Calculations on a B interstitial in cadmium telluride (CdTe) with r2SCAN+rVV10 yield a distance from the B atom to its nearest neighbour, Te (charge +3) of 2.20 Å, a distance from the B atom to its nearest neighbour, Cd (charge +1) of 2.14 Å, a distance from the B atom to its nearest neighbour, Te (charge 0) of 2.07 Å and a distance from the B atom to its nearest neighbour, Te (charge -1) of 2.14 Å.